Calculated properties

When C₇GeSi₆ in No. 160 (+0.5% [112̄0] uniaxial strain) is calculated with DFT (PBE), the calculated lowest direct band-gap energy E_dir is 3.090 eV.
When Al₂O₃ in No. 148 (+2% [0001] uniaxial strain) is calculated with DFT-LDA, the calculated lowest direct band-gap energy E_dir is 5.694 eV. Measurements on unstrained Al2O3 (α, R-3c) find a band gap of 8.8 eV (300 K).
We ran HSE06@PBE on BaSrNBr in R3m (+2.4% uniaxial strain along [0001]) and found that its calculated lowest direct band-gap energy E_dir is 2.690 eV.
We ran PBEsol0 on CdS₆Zn₅ in No. 156 and found that its calculated lowest direct band-gap energy E_dir is 3.592 eV.